optB86b-vdW gives Si2Se3 (No. 148) an energy of exfoliation of 18.4 meV Å⁻². r2SCAN+rVV10 predicts that 2H-TaS2 (No. 194) has an energy of exfoliation of 22.5 meV Å⁻². r2SCAN+rVV10 gives NaOH·H2O (No. 61) an energy of exfoliation of 17.7 meV Å⁻². r2SCAN+D4 predicts that AgPt4Te4 (No. 164) has an energy of exfoliation of 37.3 meV Å⁻² and an exfoliation energy without dispersion correction of 17.2 meV Å⁻².